{"compound": "carbon-doped oxide (SiCOH) with one CH3 per Si (amorphous Si₂₂C₂₂O₃₃H₆₆ model)", "system": "reaction Si-CH3 + CH3OH → Si-OCH3 + CH4 of one molecule with one Si-CH3 bond, single site chosen for a low-energy product: bond length 1.85 Å, Si under attack with 3 O and 1 C neighbors, departing C with 3 H and 1 Si neighbors and angles to the bond of 111°, 111° and 112°", "method": "r²SCAN+rVV10", "remark": "the glass is a bond-switching model", "calculated Eg(Γ) before the molecule arrives [eV]": 5.89, "calculated band gap Eg of the simulation cell (Γ point, pre-reactive complex) [eV]": 5.56, "calculated electronic gap of the cell at k = 0 in the transition state (TS) [eV]": 5.45, "calculated Eg(Γ) of the product cell [eV]": 5.90}